DFT results

[optB88-vdW//r²SCAN+rVV10] Ru (0001), bare, reaction [C5H6O2]H* + RuCp2 → [C5H6O2]Ru(C5H5)* + CpH (RuCp2 = bis(cyclopentadienyl)ruthenium) at a full inhibitor layer of acetylacetone (enol) (bound by Hacac → C5H7O2* + ½ H2; 2.5 per nm²), less one molecule per cell,, surface cell area 1.57 nm² (remark: not checked against measurements): reaction energy from the separated reactants to the separated products = -0.24 eV
[optB88-vdW//rev-vdW-DF2] bond scission of adsorbed CH3CH2C(O)CHCHCHCHCH that gives CH3CH2C(O)CHCHCCHCH* and H* on molybdenum (110) (remark: not checked against measurements): reaction energy relative to isolated adsorbed species, without coadsorbate interactions = -0.49 eV